Simulation summary

1. a-In-Zn-O (cation ratio In:Zn = 2:1), O atom (of those within 4 Å) whose 1s level changes most at an O vacancy holding one H (charge -1; with two electrons trapped on metals): LAK on r²SCAN geometries (remark: such values missed their lab check; a learned potential made the glass; most sites may ionize in a larger cell; some sites aren't minima in HSE06; some sites include a lasting rearrangement of the glass; most sites are probably less stable than at charge +1) ¹⁷O C_Q magnitude (mean of the 3 sites with 3 In and 1 Zn neighbors) 2.17 MHz, average absolute quadrupolar coupling constant C_Q of O-17, 5 sites bonded to 4 In 2.18 MHz